First-principles data

formula & symmetry & case & method & result \\
\hline
hexagonal Pt2InAs & No. 187 & (11-20) surface & r²SCAN+rVV10 & work function 4.7 eV \\
trigonal Li4Cu2Te3 & No. 164 & - & r²SCAN+D4 & volume 21 Å³ per atom \\